Calculated properties

Compound & Space group & Theory & Result \\
\hline
Cs2CaCrI6 & C2/m & r2SCAN+U+rVV10 shifted to the HSE06 gap & n(589 nm) at 30° from c 1.92; b-axis refractive index at 589 nm 1.97; n(589 nm) at 26° from the a axis 2.00 \\
UPH & P$\bar{6}$m2, no. 187 & r2SCAN & number of electrons in occupied 6d states per U atom 2.6; number of electrons in occupied 5f states per U atom 2.8; occupied U 5f band center relative to the Fermi level -1.02 eV; number of electrons in occupied 3p states per P atom 3.5; occupied P 3p band center relative to the Fermi level -2.32 eV; number of electrons in occupied 1s states per H atom 1.0 \\
Li$_2$Sc$_2$HfS$_6$ & C2/m, no. 12 & r2SCAN & energy separation between the two highest valence bands 0.00 eV \\
sodium germanide (NaGe) & C2/c, no. 15 & r2SCAN shifted to the HSE06 gap & b-axis refractive index at 589 nm 4.09; n(589 nm) at 59° from c 4.31; n(589 nm) at 31° from the a axis 5.02 \\
ordered In$_{0.125}$Ga$_{0.875}$As & F$\bar{4}$3m, no. 216 & r2SCAN & energy separation between the two highest valence bands 0.00 eV \\
Sc$_3$NiCu$_2$Zn$_3$ & P$\bar{6}$2m, no. 189 & r2SCAN & density of states at the Fermi level 0.76 per eV per atom \\
potassium ditungstate (K$_2$W$_2$O$_7$) & P2$_1$/c, no. 14 & r2SCAN & number of electrons in occupied 3p states per K atom 6.0; DOS-weighted average of E − E$_{VBM}$ over occupied K 3p states -11.51 eV; number of electrons in occupied 5d states per W atom 3.1; DOS-weighted average of E − E$_{VBM}$ over occupied W 5d states -4.18 eV; number of electrons in occupied 2p states per O atom 4.9; DOS-weighted average of E − E$_{VBM}$ over occupied O 2p states -2.40 eV \\
C$_6$H$_7$N$_3$ & P2$_1$/c, no. 14 & r2SCAN+rVV10 & formation energy 0.06 eV/atom \\
BaGeP$_2$ & C2/c, no. 15 & r2SCAN+rVV10 & elastic constant C$_{44}$ 27.1 GPa; elastic constant C$_{55}$ 27.1 GPa; elastic constant C$_{66}$ 42.7 GPa; elastic constant C$_{15}$ 0.2 GPa; elastic constant C$_{25}$ 0.6 GPa; elastic constant C$_{35}$ 0.6 GPa \\
AgAsO$_3$ & R$\bar{3}$, no. 148 & r2SCAN & theoretical bandgap 1.02 eV \\
Mg$_2$ZrN$_2$ & P$\bar{3}$m1, no. 164 & r2SCAN+rVV10 & elastic constant C$_{11}$ 313 GPa; elastic constant C$_{12}$ 66.1 GPa; elastic constant C$_{13}$ 31.0 GPa; elastic constant C$_{33}$ 226 GPa; elastic constant C$_{44}$ 23.5 GPa; elastic constant C$_{14}$ -11.6 GPa \\
YZrCu$_4$ & P4/mmm, no. 123 & r2SCAN & logarithmic derivative of the magnetic moment with respect to volume 0.24; B 109 GPa \\